crystal  space group  theory  top edge of the filled d states [eV]
Sn6Pt4Sb3Te3  R3  r2SCAN  -2.87